## Al5NP4 (I-4), neutral vacancy on the phosphorus sublattice, 30-site supercell
GAM results
net spin magnetic moment per cell: 1 μ_B
maximum site-projected spin moment: 0.064 μ_B

## K2PbSnAs2 (P3m1), (11-20)-oriented surface, slab thickness = 4.2 Å
PBEsol results
VBM depth below vacuum: 3.5 eV

## NbS (niobium(II) sulfide) (P3m1), palladium dopant on a niobium site, sublattice concentration 1/18
r2SCAN+SOC results
remark: doubtful: it includes the strain energy of another functional's geometry
substitutional energy: 0.9 eV

## In2Al2BAs4P (Cm)
HSE06 results
formation enthalpy: -0.3 eV atom⁻¹

## Hf3C2N (P-3m1)
PET-OMAD-S (machine-learned potential) results
formation enthalpy: -1.4 eV atom⁻¹

## MgGeAs2 (I-42d), Ni substituting for Ge, 1 in 8
SevenNet-l3i5 (machine-learned potential) results
substitutional energy: 0.7 eV

## Cd3Tl2Sb3 (P-1), aluminum dopant on a cadmium site (3-fold site), sublattice concentration 1/12
HSE06 results
remark: doubtful: it includes the strain energy of another functional's geometry
substitutional energy: 0.6 eV

## 1T-palladium diselenide, (11-20)-oriented surface, slab thickness = 7.5 Å
r2SCAN results
E_surf: 0.8 J/m2

## RuAl3 (P42/mnm)
r2SCAN results
formation enthalpy: -0.5 eV atom⁻¹

## MgHfO3 (magnesium hafnate) (R-3)
PBEsol results
cell volume per atom: 11 Å³ per atom

## V2Ni3 (Cmcm), (100)-oriented surface, slab thickness = 6.3 Å
HSE06 results
calculated energy gap: 0.0 eV

## YNiIn2 (Cmcm)
mBEEF results
mean density of states in a window of roughly ±0.2 eV centred on EF: 0.447 states/eV per atom

## K2NaFeO3 (Cmme), nitrogen dopant on an oxygen site (next to 1 Fe), sublattice concentration 1/12
PBEsol results
substitutional energy: 3.9 eV

## Pd3Ag (Cmmm), zinc dopant on a palladium site (next to 4 Ag and 8 Pd), sublattice concentration 1/27
HSE06 results
mean density of states in a window of roughly ±0.4 eV centred on EF: 0.655 states/eV per atom

## CaMg4Ag2 (P42/mnm), (001) surface, 4.5 Å film
PET-OMAD-S (machine-learned potential) results
E_surf: 0.8 J/m2

## Pt4S4Se3Te (P3m1), neutral hydrogen in an interstitial position, 36-atom supercell, referenced to the pure elements
HSE06 results
remark: doubtful: it includes the strain energy of another functional's geometry
E_f: 0.6 eV